Computed values

- In6SiSr2 (space group #164): DFT (PBEsol) volume 26.2 Å³/atom
- AsIn3P2 (space group #115), P-4m2 atomic arrangement with 22% mixed pairs: r2SCAN meta-GGA energy relative to the P-4m2 order with 44% unlike pairs -0.486 meV/atom
- AsSe (space group #15), at 3 GPa: r2SCAN+D3(BJ) lattice constant a 9.953 Å, lattice constant b 8.703 Å, lattice constant c 9.067 Å, density 5.371 g/cm³, mean distance to the nearest neighbour 2.378 Å, mean distance from the Se site to its 2 nearest neighbours 2.381 Å [measured: AsSe (monoclinic, P21/c) at ambient pressure: density 4.811 g/cm³]
- CdMgSi4Y6 (space group #123): HSE06 hybrid DFT density of states within about 0.4 eV of the Fermi level 0.634 states/eV per atom
- PtSSe3Te2Zr2 (space group #8): r2SCAN+D3(BJ) mean distance from the Pt site to its 6 nearest neighbours 2.614 Å
- GaHg2NaS4 (space group #121), +2.25% biaxial strain parallel to (001): AM05 calculated band gap 0.65 eV
- Br3Cd3Sb (space group #6): r2SCAN meta-GGA volume 36.4 Å³/atom
- La3Mg3PdPt2 (space group #189): r2SCAN meta-GGA density of states within about 0.2 eV of the Fermi level 0.721 states/eV per atom